Computed values

DFT (PBE) gives the (110) surface of Cu2InAl3 [Fmm2] (6.5 Å film) a mean distance to the nearest neighbour of 2.574 Å, a distance between the film's outermost nuclei of 5.251 Å and a shortest distance between two atoms of 2.486 Å.